- cesium actinium titanium oxide (CsAcTi₂O₆) in Pm-3m: r2SCAN+rVV10 volume per atom 13 A^3/atom